Computed values

the O5Ta2(010) surface in Cmmm (thickness t = 19.5 Å) was studied in PBE, where its electron affinity equals 4.63 eV. Experiment gives O5Ta2 (phase not stated) an electron affinity of 3.3 eV. the CdMgSSe(11-20) surface in P3m1 (thickness t = 4.2 Å) was studied in r2SCAN, where its electron affinity equals 3.37 eV. Within r2SCAN+rVV10, the GeO4Ti(010) surface in Cmmm (thickness t = 9.6 Å) is found to have an electron affinity of 6.67 eV. the AlCu3In2O6(100) surface in C2/m (thickness t = 15.2 Å) was studied in PBEsol, where its electron affinity equals 4.61 eV.